{"formula": "A15 InNb3", "case": "Li at the In position, 1 out of 8", "xc": "r2SCAN+rVV10", "energy of substitution [eV]": 2.06}
{"formula": "Ag2In", "case": "(101) film, about 8 Å thick ({610} on the underlying cubic axes)", "xc": "r²SCAN", "electron work function [eV]": 4.29}